[hybrid DFT (HSE06)] Ti3Pt2NiGe3 (Imm2), (010) slab, 12.3 Å thick layer: calculated E_gap = 0.3 eV